Simulation summary

formula & system & method & remark & result \\
\hline
a-Si₃N₄ surface bearing 4.3 NH₂ groups and 4.3 NH groups per nm² & reaction [C4H10O3Si]H* + HfCl4 → [C4H10O3Si]HfCl3* + HCl at a full inhibitor layer of butyltrihydroxysilane (bound by Si(nBu)(OH)3 + NH2* → SiC4H11O3* + NH3; 3.4 per nm²), 1.16 nm² of surface per supercell & rev-vdW-DF2//r2SCAN+rVV10 & not checked against measurements; from a constrained structure, not a true saddle; its edge-sharing tetrahedra may be unusually reactive; one patch of a glass that a learned potential made; the slab has a lower form; the top may be a constrained point on the way into the layer & transition-state energy referenced to the reactants at infinite separation -0.44 eV \\
a-SiO₂ with an OH site density of 4.1 sites/nm² & reaction [C11H19O2]* + RuO4 → [C11H19O2]O2RuO2* at a full inhibitor layer of 2,2,6,6-tetramethyl-3,5-heptanedione (enol) (bound by Hthd + OH* → C11H19O2* + H2O; 1.4 per nm²), less one molecule per cell,, 1.45 nm² of surface per supercell & r2SCAN+rVV10 & not checked against measurements; an unconfirmed saddle; one patch of a glass that a learned potential made; the slab has a lower form & transition-state energy referenced to the reactants at infinite separation -0.18 eV; activation energy from the adsorbed state 0.43 eV \\
clean Ru(0001) surface & reaction HfCp(NMe2)3 → C11H22HfN3* + H* (by C-H scission; HfCp(NMe2)3 = (cyclopentadienyl)tris(dimethylamido)hafnium) at a full inhibitor layer of methanesulfonic acid (bound by MeSO3H → CH3SO3* + ½ H2; 5.7 per nm²), 1.57 nm² of surface per supercell & optB88-vdW//r2SCAN+rVV10 & not checked against measurements; a higher saddle may lie on the way; an inhibitor lifts off the surface, over an unknown barrier; includes a rearrangement of the surface; the inhibitors move aside, over an unknown barrier & transition-state energy referenced to the reactants at infinite separation 0.17 eV; activation energy from the adsorbed state 1.09 eV; ETS(inhibited) − ETS(uninhibited), each at its best site 2.35 eV \\
bare W(110) & reaction MoO2Cl2 → MoO2Cl* + Cl* at a full inhibitor layer of butanethiol (bound by BuSH → C4H9* + S* + ½ H2; 2.7 per nm²), 1.48 nm² cell & r2SCAN+rVV10 & not checked against measurements; the inhibitors move aside, over an unknown barrier; the top may be a constrained point on the way into the layer & transition-state energy referenced to the reactants at infinite separation -0.17 eV \\